Computed values

| formula | space group | case | method | remark | surface energy [J/m²] |
|---|---|---|---|---|---|
| O6Th2Zr(310) slab | C2/c | - | r2SCAN meta-GGA | - | 0.93 |
| Au4Hf3Sn4(001) slab | Cm | - | r2SCAN meta-GGA | may be polar | 1.23 |
| ordered Sn0.5Si0.5I4(302) slab | P213 | - | r²SCAN+rVV10 | - | 0.12 |
| NiPZn(100) slab | F-43m | ISPIN = 1 | r2SCAN meta-GGA | - | 1.04 |
| AlCaO6SrTa(103) slab | I-4 | - | r2SCAN meta-GGA | - | 1.50 |
| BF8Sb(041) slab | Cmcm | - | r²SCAN+rVV10 | - | 0.13 |
| Hf6La2N15Y5(010) slab | Cm | - | r2SCAN meta-GGA | - | 2.22 |
| Lu2Pd | I4/mmm | (107) surface | r²SCAN+rVV10 | - | 1.30 |
| Ca2F2S(01-12) slab | P-3m1 | - | r2SCAN meta-GGA | - | 0.60 |
| Ca3CdO6Sr2(103) slab | Fddd | - | r2SCAN meta-GGA | - | 0.68 |
| SiZr3(510) slab | P42/n | - | r2SCAN meta-GGA | - | 1.94 |
| LiLaNi | P-62m | (30-31) surface, no spin | r2SCAN meta-GGA | - | 0.74 |
| Mo3N2(10-13) slab | P63/mmc | - | r2SCAN meta-GGA | - | 2.79 |
| Gd2O24Sr21(40-1) slab | P2/m | - | r2SCAN meta-GGA | - | 0.64 |
| B3CSc2(0001) slab | P6/mmm | - | GGA-PBEsol | - | 3.24 |
| zinc uranate(11-1) slab | P21/c | - | r2SCAN meta-GGA | - | 0.71 |
| ordered Sc0.1Al0.9N(10-12) slab | P3m1 | - | r2SCAN meta-GGA | may be polar | 2.55 |
| AlPt2Zr(0001) slab | P63/mmc | - | r2SCAN meta-GGA | - | 2.02 |
| Bi18CIn5Zr30(10-11) slab | P-31m | - | GGA-PBEsol | - | 1.29 |
| CaO32SSc7V7(100) slab | I222 | - | r2SCAN meta-GGA | - | 0.81 |
| triclinic WO3 | P-1 | (100) surface | r2SCAN meta-GGA | - | 1.00 |
| Al13Ge2Zr5(42-1) slab | C2/m | - | r2SCAN meta-GGA | - | 1.50 |
| Na2O8P2Sn(0001) slab | P-3 | - | r2SCAN meta-GGA | - | 0.36 |
| BiLi2LuTe4(001) slab | P2/m | - | r²SCAN+rVV10 | may be polar | 0.75 |